Calculated properties

Crystal  Symmetry  Functional  ΔEf [eV/atom]
HCdOF  Pnma  HSE  -1.58
W2AlInO8  Cm, no. 8  GGA-PBEsol  -2.21
Ga2AlP2As  Imm2, no. 44  GGA-PBEsol  -0.42
Ga2AlN2P  P3m1  PET-MAD-S 1.6 (machine-learned potential)  -0.65
K2ThSnS4  P2/m, no. 10  HSE  -1.50
TiTe2S  P21/m, no. 11  rVV10  -0.66
Sr4Te3  R-3m, no. 166  r2SCAN-L  -1.62
TaZrC2  P-6, no. 174  r²SCAN  -0.15